Compound	Case	Theory	Remark	Harmonic wavenumber [cm-1]
α-cristobalite SiO2(101) with 4.9 single silanols per nm²	band of the O-H stretch of weakly hydrogen-bonded OH bonded to Si (one mode per cell) at the reacting site after the step Zn-O-H* + Hf(NMe2)4 → Zn-O-Hf(NMe2)3* + HNMe2 (earlier: ZnMe2 binds at O-H and loses Me as CH4, then H2O replaces the grafted group's Me with OH, releasing CH4), 1.6 nm² cell	DFT-PBEsol	such values missed their lab check in r2SCAN+rVV10; the product may have lower forms	3379